| Formula | Symmetry | Case | Method | Remark | Result |
|---|---|---|---|---|---|
| AlGa2Se3 | P-1 | - | r²SCAN+D3(BJ) | - | formation energy -0.74 eV per atom |
| indium(I) selenide | P-3m1 | (0001) surface plane, 11.1 Å film | r²SCAN | - | mean distance to the nearest neighbour 2.951 Å; distance between the film's outermost nuclei 9.019 Å; shortest distance between two atoms 2.929 Å |
| Al<sub>3</sub>Co<sub>2</sub> | I4/mmm | (1 0 1) surface plane, 8.6 Å film | HSE06 | doubtful | work function 4.11 eV |
| CGaMnTi | P-6m2 | substitutional silicon on the carbon site (Si<sub>C</sub>), 1 in 8 | r²SCAN | - | density of states within about 0.4 eV of the Fermi level 0.496 states/eV per atom; largest spin moment on one atom 3.067 μB |
| NiSe<sub>4</sub>Y<sub>5</sub> | I4/m | (1 0 0) surface plane, 8.9 Å film | r²SCAN | doubtful: the average over energy may be far from the value at the Fermi level itself, and can even change the other way | density of states within about 0.2 eV of the Fermi level 0.661 states/eV per atom |
| beta-copper tetraborate | - | substitutional aluminum on the boron site (Al<sub>B</sub>) (site 2 of 2), 1 in 16 | PBEsol | - | calculated widest gap near the Fermi level 4.203 eV; calculated gap between filled and empty levels 0.308 eV |
| Au<sub>2</sub>Ca<sub>2</sub>Cu | Immm | (1 0 0) surface plane, 6.3 Å film | PBEsol | doubtful | density of states within about 0.2 eV of the Fermi level 0.541 states/eV per atom |
| Co<sub>4</sub>CuSc<sub>5</sub> | P4/mmm | (1 1 0) surface plane, 8.7 Å film | r²SCAN | - | density of states within about 0.2 eV of the Fermi level 0.837 states/eV per atom |
| NiAs-type titanium monosulfide | - | (11-20) surface plane, 4.8 Å film | mBEEF | - | density of states within about 0.2 eV of the Fermi level 0.822 states/eV per atom |
| AlOSr<sub>3</sub> | Pm-3m | - | HSE06 | doubtful: the cells may be in different spin or electronic states, so their differences needn't come from the stated change | density of states within about 0.4 eV of the Fermi level 0.571 states/eV per atom |
| AsCaHMn | P4/nmm | neutral hydrogen monovacancy (V<sub>H</sub>), 32-atom cell, from the pure elements | SOGGA | doubtful: it includes the strain energy of another functional's geometry | formation energy 0.76 eV |
| CoCr<sub>3</sub>Nb<sub>2</sub> | R-3m | neutral chromium-on-cobalt antisite defect (Cr<sub>Co</sub>), 24-atom cell | HSE06 | - | density of states within about 0.4 eV of the Fermi level 0.792 states/eV per atom |